Simulation summary

At the r²SCAN level, a neutral missing Sn atom in O$_8$SnTi$_3$ (Immm, orthorhombic) (Sn-rich chemical potentials) shows an E$_{form}$ of 8.82 eV.